With PBEsol ΔSCF on r²SCAN+rVV10 geometries, we obtain for a C atom (in a molecule with no bond to the surface; bonded to 2 H, O and C; one of 3 alike) of intact adsorbed (3-aminopropyl)triethoxysilane on SiO₂ (amorphous, Si-CH₃ coverage 4.1 nm⁻²) (adsorbed at a surface density of 0.69 × 10¹⁴ per cm²) (remark: not checked against measurements; one small patch, and a learned potential made the glass) a core-level C 1s binding-energy shift (relative to C bonded to 2 H, O and C in gaseous APTES) of -0.35 eV. With HISS, we obtain for a vacancy–silicon defect pair (V_O–Si_Hf) in m-hafnium oxide (O site type: 3 × Hf at mean 2.08 Å, spin polarization 0 μB at q = -2 and 1 μB at q = -3, metastable minimum used for q = -2) (remark: it has rearranged away from the named sites; one charge is never the lowest (negative U); such values missed their lab check) a relaxation energy (charge -2, from the geometry of charge -3) of 1.26 eV, a Huang Rhys factor (charge -2, from the geometry of charge -3) of 29, an effective phonon energy (charge -2, along the -2/-3 configuration coordinate) of 39 meV and an effective phonon energy (charge -3, along the -2/-3 configuration coordinate) of 33 meV.